DFT results

PBEsol predicts that Ca2PdAu (Fm-3m) (+1% biaxial strain in the (110) plane, other dimensions held) has a lowest Γ-point phonon frequency excluding acoustic modes (imaginary reported as negative) of 49.65 cm-1.

PBEsol predicts that copper(III) fluoride (R-3c) (+2.4% biaxial strain in the (10-10) plane) has a lowest Γ-point phonon frequency excluding acoustic modes (imaginary reported as negative) of 72.53 cm-1.

PBEsol gives PtSiS (Pca21) (at 5 GPa) a lowest Γ-point phonon frequency excluding acoustic modes (imaginary reported as negative) of 120.2 cm-1, a one-third of the trace of the high-frequency dielectric tensor of 14.71 and a n_avg (long-wavelength limit, mean over directions) of 3.836.

PET-OMat-S (machine-learned potential) predicts that Mg2ZrN2 (P-3m1) (-3% uniaxial strain along [0001], other dimensions held) has a lowest Γ-point phonon frequency excluding acoustic modes (imaginary reported as negative) of 174.5 cm-1.

PET-OMat-S (machine-learned potential) predicts that Sc2Zr2FeRuCo2 (I4mm) (+1.2% biaxial strain in the (001) plane) has a lowest Γ-point phonon frequency excluding acoustic modes (imaginary reported as negative) of 110.8 cm-1.

PET-MAD-S 1.6 (machine-learned potential) gives Ag3SO4F (P-43m) (at 16 GPa) a lowest Γ-point phonon frequency excluding acoustic modes (imaginary reported as negative) of -68.69 cm-1.

PBEsol gives ZrRhPdAl (F-43m) a lowest Γ-point phonon frequency excluding acoustic modes (imaginary reported as negative) of 95.46 cm-1.

PET-OMAD-S (machine-learned potential) predicts that MoSi2-type Au2Al has a lowest Γ-point phonon frequency excluding acoustic modes (imaginary reported as negative) of 88.44 cm-1.